According to r²SCAN, substitutional iron on the cobalt site in Zr2Co6B (Fm-3m, no. 225) (sublattice concentration 1/24) has a substitutional energy of 0.51 eV. According to HSE, substitutional copper on the cobalt site in L21 Co2FeAl (sublattice concentration 1/16) (remark: doubtful: it includes the strain energy of another functional's geometry) has a substitutional energy of -0.34 eV. At the GGA-PBEsol level, substitutional sulfur on the nitrogen site (next to 1 Cr, 1 Ti and 4 W) in TiWCr2N2 (P4mm, no. 99) (sublattice concentration 1/8) shows a substitutional energy of 3.94 eV. At the LDA level, substitutional mercury on the zinc site in Ti3WZn2 (P4/mmm, no. 123) (sublattice concentration 1/8) (remark: doubtful: it includes the strain energy of another functional's geometry) shows a substitutional energy of 0.12 eV. According to PET-OMat-S (machine-learned potential), substitutional gadolinium on the lanthanum site in La2Cu2O5 (Pbam, no. 55) (sublattice concentration 1/8) has a substitutional energy of 0.24 eV. According to SevenNet-l3i5+D3(BJ) (machine-learned potential), substitutional lithium on the antimony site (site 2 of 3) in SbTe (P-3m1, no. 164) (sublattice concentration 1/24) has a substitutional energy of -1.24 eV. At the PET-OMat-S (machine-learned potential) level, substitutional gadolinium on the lanthanum site in rhombohedral perovskite LaCuO3 (sublattice concentration 1/8) shows a substitutional energy of 0.48 eV. According to HSE, substitutional lithium on the gallium site (site 2 of 3) in Ca2Zn3Ga4Si (C222, no. 21) (sublattice concentration 1/12) has a substitutional energy of 0.29 eV.